DFT results

SrV2O6 [Pnma], (001) surface, ending in O over O and VO / DFT-r2SCAN / E_SS − E_V (filled surface states): 0.44 eV / half the trace of the surface stress tensor (tensile positive): 2.4 N/m
CdTe (cadmium telluride), point defect Er_{Cd}, in the growth environment that most promotes this defect / r2SCAN+rVV10 with HSE06 band edges / formation energy (charge +1, Fermi level at VBM): 0.01 eV / formation energy (charge 0, Fermi level at VBM): 1.57 eV
orthorhombic Cs2WS4 (cesium tetrathiotungstate) [Pnma], (101) face, terminated by 2 S over Cs, from the bulk band edges / r2SCAN+rVV10 / valence band maximum below the vacuum level: 5.67 eV
ScV2Ga4 [I4/mmm], (101) surface, ending in 2 Ga over V / DFT-r2SCAN / local magnetic moment of the topmost V atoms: 2.01 μB
rhombohedral HgIn4P4S [R3m], point defect Li_{Hg} / r2SCAN+rVV10 with HSE06 band edges / (0/-) charge transition level above the VBM: 0.04 eV / (0/-) charge transition level below the CBM: 1.13 eV
BiTaO4 [Pnna], Pb on Bi's site, in the growth that favours it most / r2SCAN with HSE06 band edges (remark: further charges may be stable) / formation energy for E_F in the middle of the band gap: 0.16 eV
MgSn2O5 [Cmcm], Al on Sn's site, in the growth that favours it most / r2SCAN with HSE06 band edges / formation energy (charge +1, Fermi level at VBM): 1.34 eV / formation energy (charge 0, Fermi level at VBM): 2.06 eV / formation energy (charge -1, Fermi level at VBM): 3.48 eV
trigonal magnesium mercury sulfide (MgHgS2) [P3m1], point defect Fe_{Mg} / r2SCAN with HSE06 band edges / full width at half maximum of the emission band at room temperature for hole capture at charge 0: 0.34 eV
hexagonal BaHfSi3O9 [P-6c2], point defect Vac_{Ba} / r2SCAN with HSE06 band edges (remark: further charges may be stable) / emission linewidth at room temperature for electron capture by the -1 charge state: 0.85 eV
BaCaSiS4 [P21/m], (010) surface, ending in half a plane of S over BaCaSiS2 / r2SCAN+rVV10 / surface relaxation Δz of the outer S atoms (relative to the slab center, outward positive): -0.15 angstrom
ilmenite-type TiSnO3, point defect Sn_{Ti}, in the growth environment that most promotes this defect / r2SCAN+rVV10 with HSE06 band edges / formation energy (charge 0, Fermi level at VBM): 0.66 eV
rhombohedral CdZnSeS(10-14) surface [R3m], terminated by Zn over Se, from the bulk band edges / DFT-HSE06 / CBM depth below vacuum: 4.80 eV
monoclinic InGaZnO4 (IGZO) [P2/m], W_{In}-N_{O} complex, compositionally ordered alloy / DFT-HSE06 (remark: N_O–W_In(+5) is lower with its parts further apart; the host may rearrange around N_O–W_In(+5); N_O–W_In(+5) may not be converged) / (5+/2+) charge transition level above the VBM: 0.46 eV / (5+/2+) charge transition level below the CBM: 2.52 eV
tetragonal MgGeP2 (magnesium germanium phosphide) [I-42d], point defect Vac_{Ge} / DFT-HSE06 (remark: further charges may be stable) / (2+/+) charge transition level above the VBM: 0.54 eV / (2+/+) charge transition level below the CBM: 1.57 eV / (+/0) charge transition level above the VBM: 0.62 eV / (+/0) charge transition level below the CBM: 1.48 eV / (0/2-) charge transition level above the VBM: 1.93 eV / (0/2-) charge transition level below the CBM: 0.18 eV
tetragonal calcium nickel nitride (Ca2NiN2) [I4/mmm] / DFT-r2SCAN / total magnetic moment per atom: 0.00 μB/atom
Ge (germanium), Bi_{Ge}-Al_{Ge} complex / DFT-HSE06 (remark: shallow levels aren't counted) / lowest-energy charge state throughout the bandgap: 0 e
β-gallium(III) oxide, S_{O}-Al_{Ga} complex / DFT-r2SCAN / (2+/0) charge transition level above the VBM: 0.67 eV
hexagonal lanthanum beryllium aluminum sulfide (La3BeAlS7) [P6_3], point defect Ga_{Be}, in the growth environment that most promotes this defect / r2SCAN with HSE06 band edges / formation energy for E_F in the middle of the band gap: -0.53 eV
tetragonal AgGa2AsSe2 [I-4m2], point defect Vac_{As} / DD-RSH-CAM (remark: further charges may be stable) / (+/-) charge transition level above the VBM: 0.84 eV / (+/-) charge transition level below the CBM: 0.35 eV
tetragonal Sr2GaTaO6 (strontium gallium tantalate) [I4/m], point defect Ta_{Ga} / r2SCAN with HSE06 band edges (remark: further charges may be stable) / (2+/+) charge transition level above the VBM: 4.60 eV / (2+/+) charge transition level below the CBM: 1.06 eV / (+/0) charge transition level above the VBM: 4.74 eV / (+/0) charge transition level below the CBM: 0.92 eV / (0/-) charge transition level above the VBM: 4.91 eV / (0/-) charge transition level below the CBM: 0.75 eV
monoclinic lanthanum yttrium rhodium oxide (La2YRhO6) [P2_1/c], point defect H_{i}, in the growth environment that most promotes this defect / r2SCAN with HSE06 band edges (remark: further charges may be stable) / formation energy (charge +1, Fermi level at VBM): 0.01 eV / formation energy (charge 0, Fermi level at VBM): 2.34 eV / formation energy (charge -1, Fermi level at VBM): 4.55 eV
HfZrBi4 [P2/m] / r2SCAN+rVV10 / E_f: -0.15 eV per atom
CsCl-type YbRh(100) surface, terminated by a half-occupied layer of Rh over Yb / DFT-r2SCAN / half the trace of the surface stress tensor (tensile positive): -1.1 N/m
triclinic barium vanadium oxide (BaV8O21) [P-1], point defect H_{i}, in the growth environment that most promotes this defect / r2SCAN with HSE06 band edges / formation energy for E_F in the middle of the band gap: -1.00 eV